Computed values

HfCd (P4/nmm) by r2SCAN+rVV10 => hafnium d-projected DOS at the Fermi energy 0.66 per eV per Hf atom